{"compound": "Ba₅OS₄", "space_group": "R3̄m", "method": "r2SCAN", "integrated molar absorption coefficient of the strongest IR line [km/mol per formula unit]": 1456, "volume-normalised total infrared band strength [km/mol per Å³]": 14.86, "fraction of the total IR intensity in the strongest line [%]": 32, "maximum zone-center phonon frequency without the nonanalytic correction [cm-1]": 300}
{"compound": "Ni₂Mn₃O₈", "space_group": "Pmn2₁", "method": "r2SCAN+U", "integrated molar absorption coefficient of the strongest IR line [km/mol per formula unit]": 1480, "volume-normalised total infrared band strength [km/mol per Å³]": 79.80, "fraction of the total IR intensity in the strongest line [%]": 14, "maximum zone-center phonon frequency without the nonanalytic correction [cm-1]": 741}